First-principles data

## LiGeAsTe (Pca2$_1$)
DD-r²SCANH with spin-orbit coupling results
excess of the least direct gap over the band gap by DD-r2SCANH: 0.34 eV

## Y$_2$OS$_2$ (P2$_1$/c)
DD-r²SCANH with spin-orbit coupling results
excess of the least direct gap over the band gap by DD-r2SCANH: 0.11 eV